First-principles data

| Compound | Space group | Theory | Result |
|---|---|---|---|
| K₃Ag₃P₂ | R-3m | PBEsol+D3(BJ) | electron band mass 0.22 m₀ |
| MgAg2SnSe4 | I-42m | PBEsol | ΔEf -0.44 eV atom⁻¹ |